Simulation summary

Calculations on a hydroxyl's O at interstitial H (charge -1; with two electrons trapped on metals) in amorphous oxide with a metal composition of In:Ga:Zn = 1:3:2 with HSE06 on r²SCAN geometries (remark: such values missed their lab check; a learned potential made the glass; some sites may ionize in a larger cell; some sites include a lasting rearrangement of the glass; most sites are probably less stable than at charge +1) yield an absolute value of C_Q(¹⁷O), averaged over the 4 sites with 1 In + 1 Zn coordination of 6.28 MHz.